DFT results

monoclinic Mn$_{2}$NiSe$_{3}$ (space group P2$_{1}$/m, no. 11) / r²SCAN+rVV10 / elastic constant (C46) 4.7 GPa